First-principles data

## TaWC₂ in R3̄m, no. 166, +1.2% uniaxial strain along [0001]
DFT (PBE) results
mean transverse strain: -0.347 %

## AgCu₂Sb in P3m1, no. 156, +0.75% uniaxial strain along [11-20]
DFT (PBE) results
mean transverse strain: -0.378 %

## MgZnO2 in P3m1, +1% uniaxial strain along [0001]
DFT (PBEsol) results
mean transverse strain: -0.313 %

## TaPF in P3m1, no. 156, -1% uniaxial strain along [1-100]
PBE+D3(BJ) results
mean transverse strain: 0.313 %

## ordered W₀.₇₅Mo₀.₂₅O₃ in I4mm, no. 107, -1% uniaxial strain along [110]
DFT-LDA results
mean transverse strain: 0.356 %

## Sm₂YCdZn₄ in R3̄m, no. 166, -2% uniaxial strain along [0001]
DFT-LDA results
mean transverse strain: 0.389 %

## ordered Hf₀.₅Ti₀.₅TaNbC₃ in P3m1, no. 156, +1.2% uniaxial strain along [0001]
DFT (PBEsol) results
mean transverse strain: -0.290 %

## Pr₂CN₂O₂ in P3̄m1, no. 164, +1.5% uniaxial strain along [11-20]
DFT (PBEsol) results
mean transverse strain: -0.432 %

## ordered Ga₀.₅Al₁.₅O₃ in R3, no. 146, +1% uniaxial strain along [0001]
DFT (PBEsol) results
mean transverse strain: -0.199 %

## chalcopyrite beryllium silicon nitride in I4̄2d, no. 122, -1.6% uniaxial strain along [001]
DFT (PBEsol) results
mean transverse strain: 0.512 %

## PdCoOS in R3m, no. 160, +2.4% uniaxial strain along [0001]
DFT (PBEsol) results
mean transverse strain: -0.916 %

## YMoSe3 in P3m1, -0.75% uniaxial strain along [11-20]
PBE+D3(BJ) results
mean transverse strain: 0.250 %

## VNbO₄ in I4̄m2, no. 119, -2.25% uniaxial strain along [001]
DFT (PBE) results
mean transverse strain: 0.589 %

## AgCuSn in I4/mmm, no. 139, -1% uniaxial strain along [110]
r2SCAN meta-GGA results
mean transverse strain: 0.305 %

## B₃NP₂ in P3m1, no. 156, +1.5% uniaxial strain along [11-20]
DFT (PBE) results
mean transverse strain: -0.258 %

## Ti₃C₂Si MAX phase, +0.5% uniaxial strain along [1-100]
r2SCAN meta-GGA results
mean transverse strain: -0.100 %

## LaPdRuSn₂ in I4̄m2, no. 119, -1.6% uniaxial strain along [001]
DFT (PBE) results
mean transverse strain: 0.761 %

## α-manganese telluride in P6₃/mmc, no. 194, -4.5% uniaxial strain along [0001]
DFT (PBE) results
mean transverse strain: 1.407 %

## ordered Na₀.₅Li₀.₅Ta₀.₅Nb₀.₅O₃ in R3, no. 146, +1.2% uniaxial strain along [0001]
DFT (PBE) results
mean transverse strain: -0.043 %

## Fe₅CoSe₆ in P3̄m1, no. 164, -0.75% uniaxial strain along [11-20]
DFT (PBE) results
mean transverse strain: 0.249 %

## Ca₂TiSiO₆ in P4/mmm, no. 123, +1% uniaxial strain along [110]
DFT (PBEsol) results
mean transverse strain: -0.220 %

## beta-manganese dioxide in P4₂/mnm, no. 136, -1% uniaxial strain along [001]
DFT (PBEsol) results
mean transverse strain: 0.292 %

## SnSSe in P3m1, no. 156, +2.4% uniaxial strain along [1-100]
PBE+D3(BJ) results
mean transverse strain: -0.752 %

## PdTe2 in P-3m1, -1% uniaxial strain along [1-100]
DFT (PBEsol) results
mean transverse strain: 0.381 %

## ordered ZnS₀.₅Se₀.₅ in P3m1, no. 156, +3% uniaxial strain along [11-20]
r2SCAN meta-GGA results
mean transverse strain: -0.891 %

## low cristobalite (silica), -1% uniaxial strain along [001]
DFT (PBE) results
mean transverse strain: -0.079 %

## V₄CP₂ in P6̄2m, no. 189, -1.5% uniaxial strain along [11-20]
DFT (PBE) results
mean transverse strain: 0.432 %

## CrNiTe₂ in P3̄m1, no. 164, +1.5% uniaxial strain along [11-20]
DFT (PBEsol) results
mean transverse strain: -0.491 %

## LaNi₂Ge₂ in I4/mmm, no. 139, +1% uniaxial strain along [001]
DFT (PBEsol) results
mean transverse strain: -0.321 %

## Sr₂TiRuO₆ in I4/m, no. 87, +1.5% uniaxial strain along [001]
DFT (PBEsol) results
mean transverse strain: -0.441 %

## Li₂Co₃NbO₈ in R3̄m, no. 166, -1% uniaxial strain along [1-100]
DFT (PBE) results
mean transverse strain: 0.296 %

## CaCu5-type NdPt₅, +2% uniaxial strain along [0001]
DFT (PBE) results
mean transverse strain: -0.562 %